Calculated properties

CH3CH2O adsorbed on Mo(110) precovered with 1.8 CH2CHCHCH2 per nm², 1.12 nm² cell
functional: rev-vdW-DF2
remark: the layer has a lower arrangement that the search missed
minimum adsorbate–surface O–Mo distance: 2.15 angstrom
r(C–H) within the adsorbate: 1.10 angstrom
adsorbate C–C bond length: 1.51 angstrom
r(C–O) within the adsorbate: 1.45 angstrom